Simulation summary

the sodium bismuth oxide Na$_4$Bi$_2$O$_5$ in No. 2 was studied in r2SCAN, where its atomic volume equals 16 Å^3/atom.
Ca$_2$Pt$_4$Zn$_5$ intermetallic in No. 69 was studied in r2SCAN, where its 5d orbital population per Pt atom (occupied states) equals 9.4, its centroid of the occupied Pt 5d PDOS (E$_F$ = 0) equals -3.07 eV, its 3d orbital population per Zn atom (occupied states) equals 10 and its centroid of the occupied Zn 3d PDOS (E$_F$ = 0) equals -7.40 eV.